Calculated properties

r2SCAN+D4 gives LiB (No. 166) a heat of formation of -0.19 eV per atom.